{"formula": "Pd5Ge", "sg": "R32", "xc": "PBEsol", "remark": "without LO-TO splitting", "ω_max(Γ) [1/cm]": 230}
{"formula": "ordered Al0.75In0.25Se", "sg": "Pm-3m, #221", "case": "+1.6% strain applied along the [110] axis", "xc": "HSE06", "remark": "doubtful", "near-Fermi-level density of states (DOS, window half-width ≈ 0.2 eV) [states/eV per atom]": 0.349}